First-principles data

Q: What does one-shot HSE06 on r²SCAN+rVV10 orbitals and geometries give for an unsupported 6-cation-layer HfO2 (011) slab cleaved from the monoclinic P21/c phase (bare surfaces) (remark: not checked against measurements; the k-mesh can miss a band edge)?
A: The two-surface average ionization energy (IE) is 7.09 eV, the electron affinity E_vac − E_C (avg. of both sides) is 1.63 eV and the computed electronic band gap (counting any surface states) is 5.46 eV.

Task: estimate the one-shot HSE06 on r²SCAN+rVV10 orbitals and geometries result for an unsupported 16-cation-layer ZrO2 (011) slab cleaved from the monoclinic P21/c phase (bare surfaces) (remark: not checked against measurements; the k-mesh can miss a band edge).
Answer: two-surface average ionization energy (IE) 7.03 eV, electron affinity E_vac − E_C (avg. of both sides) 1.69 eV and computed electronic band gap (counting any surface states) 5.34 eV

Task: estimate the r²SCAN+rVV10 result for a slab model of the tetragonal Hf0.5Zr0.5O2 (110) surface (P42/nmc, free-standing, 6 cation layers) (indexed with a = 3.6 Å, b = 3.6 Å, c = 5.2 Å, Hf and Zr on alternating planes, each surface with 1 × (2 F in place of one O) per 26 Å²) (remark: the same calculation in HSE06 missed its lab check; it may have no barrier to the lower form; only metastable; the k-mesh can miss a band edge).
Answer: ionization energy from the bulk VBM at the surface with the higher vacuum level 8.62 eV and ionization energy from the bulk VBM at the surface with the lower vacuum level 8.55 eV